crystal & system & method & remark & adsorption energy, defined as E(adsorbate/surface) − E(surface) − E(free adsorbate) [eV] \\
\hline
acetone adsorbed on Si(100)-(2×1), with one OH and one H on each dimer, and every OH on the same side of the row & coverage 0.85 per nm², intact & r²SCAN+rVV10 & not checked against measurements; at best metastable, as a reacted form is lower in r2SCAN+rVV10 & -0.72 \\
AlMe2Cl adsorbed on α-cristobalite SiO2(101) with 4.9 Si-H per nm² & coverage 0.61 per nm², intact & CCSD(T)-corrected RPA+rSE//r²SCAN+rVV10 & not checked against measurements; counts from the monomer, though the vapour can be largely dimers & -0.62 \\
GaMe3 adsorbed on amorphous HfO2 with 6.7 F per nm² & intact molecule, surface coverage 0.84 nm^-2 & rev-vdW-DF2//r²SCAN+rVV10 & not checked against measurements; one small patch, and a learned potential made the glass; the surface is metastable, as it has a lower form & -0.93 \\
NMe3 adsorbed on bare Ir(111) & intact molecule, surface coverage 0.98 nm^-2 & rev-vdW-DF2 & the same calculation in r2SCAN+rVV10 missed its lab check & -1.37 \\